Task: estimate the r2SCAN result for Mg₃Zn₃SeO₅ (space group No. 155) (remark: doubtful: the cell and its end members may not have kept one structure).
Answer: energy relative to the composition-weighted average of MgZnO₂ and MgZnSe₂ in their P6̄m2 forms 169.4 meV atom⁻¹